Calculated properties

Task: estimate the r2SCAN meta-GGA result for a Ge dopant on a Si site in zirconium disilicide (ZrSi2) (Cmcm) (Si 4c site with nearest-neighbor Si at 2.39 Å).
Answer: Ω_rel (supercell size: 216 sites) 2.4 Å³, separation between the defect atom and its nearest Si neighbour 2.46 Å and Bader charge of the Ge defect atom -0.94 e

Q: What does r2SCAN meta-GGA give for a Zn dopant on a B site in c-boron nitride (minimum-energy configuration at every charge state) (remark: not checked against measurements)?
A: The relaxation volume for q = -1, EF at the VBM is 10.0 Å³, the relaxation volume at charge -1, Fermi level at the bottom of the conduction band is 9.4 Å³, the change in formation energy per unit tensile biaxial strain in the (001) plane for charge state -1 with the Fermi level at the valence band maximum is -383 meV/% and the ∂E_form/∂ε for [110] uniaxial loading with free lateral relaxation, tensile strain positive, charge -1, Fermi energy at the VBM is -192 meV/%.

Task: estimate the r2SCAN meta-GGA result for H in an interstitial position in niobium trialuminide (Al3Nb) (I4/mmm) (D0_22 structure).
Answer: Ω_rel (supercell size: 256 sites) 2.1 Å³, separation between the defect atom and its nearest Nb neighbour 1.83 Å and Bader charge of the H defect atom -1.27 e

Task: estimate the HSE06 hybrid DFT result for an Au dopant on a Mg site in periclase (magnesium oxide) (minimum-energy configuration at every charge state) (remark: not checked against measurements).
Answer: relaxation volume for q = -1, EF at the VBM 14.6 Å³, relaxation volume at charge -1, Fermi level at the bottom of the conduction band 4.3 Å³, change in formation energy per unit tensile biaxial strain in the (001) plane for charge state -1 with the Fermi level at the valence band maximum -208 meV/% and ∂E_form/∂ε for [110] uniaxial loading with free lateral relaxation, tensile strain positive, charge -1, Fermi energy at the VBM -99 meV/%